DFT results

Task: estimate the DFT-r2SCAN result for tetragonal TiTaWRh (P4mm).
Answer: states at Fermi level with spin-orbit coupling 0.54 per eV per atom and cohesive energy with spin-orbit coupling 6.66 eV/atom

Task: estimate the r2SCAN+U shifted to the HSE06 gap result for rhombohedral YMn3(BO3)4 (R3).
Answer: refractive index at long wavelengths 2.00, electronic permittivity 4.00, refractive index at 589 nm 2.11, birefringence at long wavelengths 0.082, birefringence at 589 nm 0.066 and onset of direct absorption at 1 per μm 2.74 eV